First-principles data

With HLE17, we obtain for Ag3SO4F [P-43m, No. 215] (biaxially strained by -2.4% in the (001) plane) a computed band-gap energy of 2.68 eV.